Computed values

DFT (PBEsol) gives Zn<sub>2</sub>NiRh [Fm-3m] a density of states within about 0.2 eV of the Fermi level of 0.349 states/eV per atom, a mean Fermi velocity of 5.458 10⁵ m/s, a Drude plasma energy (mean over directions) of 5.284 eV and a resistivity times mean free path, ρλ (mean over directions) of 12.76 10⁻¹⁶ Ω m². DFT (PBEsol) predicts that AlGaAsN [R3m] has a density of states within about 0.2 eV of the Fermi level of 0.107 states/eV per atom. HSE12s gives CdAg<sub>5</sub>Sr [I-4m2] a density of states within about 0.2 eV of the Fermi level of 0.392 states/eV per atom. rev-vdW-DF2 gives P<sub>2</sub>Te [P2<sub>1</sub>/m] (lattice fixed to that of P<sub>2</sub>Se) a density of states within about 0.2 eV of the Fermi level of 0.338 states/eV per atom. TPSS predicts that Ga<sub>3</sub>NPSb [P3m1] has a density of states within about 0.2 eV of the Fermi level of 0.165 states/eV per atom. DFT (PBEsol) predicts that LaAg<sub>2</sub>Si<sub>2</sub> [P4/mmm] has a density of states within about 0.2 eV of the Fermi level of 0.408 states/eV per atom, a Drude plasma energy (mean over directions) of 5.362 eV, a Drude plasma energy (in the basal plane) of 4.820 eV, a Drude plasma energy (along c) of 6.308 eV, a resistivity times mean free path, ρλ (mean over directions) of 12.69 10⁻¹⁶ Ω m² and a resistivity times mean free path, ρλ (in the basal plane) of 15.05 10⁻¹⁶ Ω m². DFT-LDA gives Sn<sub>3</sub>Co<sub>2</sub>Mn [Cmmm] (-1% isotropic strain within the (100) plane) a density of states within about 0.2 eV of the Fermi level of 0.698 states/eV per atom, a spin polarisation near the Fermi level of -11.64 % and a largest spin moment on one atom of 2.607 μB. HSE12s gives Mo<sub>3</sub>VN<sub>4</sub> [P-3m1] a density of states within about 0.2 eV of the Fermi level of 0.295 states/eV per atom. rev-vdW-DF2 gives 2H-TaSe<sub>2</sub> (-0.8% [1-100] uniaxial strain) a density of states within about 0.2 eV of the Fermi level of 0.833 states/eV per atom, an energy relative to the unstrained cell of 0.599 meV/atom and a uniaxial stress, positive in tension of -1.073 GPa. HSE06 hybrid DFT predicts that NbN [R3m] has a density of states within about 0.2 eV of the Fermi level of 0.263 states/eV per atom and a mean Fermi velocity of 4.497 10⁵ m/s. HSE06 hybrid DFT predicts that Ni<sub>6</sub>GeAs [P4/mmm] has a density of states within about 0.2 eV of the Fermi level of 0.321 states/eV per atom. LAK gives TiTaN<sub>2</sub> [Pmn2<sub>1</sub>] (lattice fixed to that of TaWN<sub>2</sub>) a density of states within about 0.2 eV of the Fermi level of 0.547 states/eV per atom.